Crystal  Space group  System  Method  Remark  Result
YAl3N4  No. 8  F interstitial, an ordered alloy  DFT-r2SCAN  the guest may have taken a host atom's site  Bader charge of the F atom (defect charge +2) -0.92 e; Bader charge of the F atom (defect charge +1) -0.92 e
α-quartz GeO2  No. 152  F substitutional on O  DFT-r2SCAN  -  Bader charge of the F atom (defect charge +1) -0.75 e; Bader charge of the F atom (defect charge -1) -0.79 e
anatase TiO2  -  F interstitial  DFT-r2SCAN  the guest may have taken a host atom's site  Bader charge of the F atom (defect charge +2) -0.76 e; Bader charge of the F atom (defect charge +1) -0.77 e
HfZrO4  Cmmm  F on O's site, on the 4g site with 1 Hf + 2 Zr neighbours at a mean 2.10 Å  DFT-r2SCAN  -  Bader charge of the F atom (defect charge +1) -0.82 e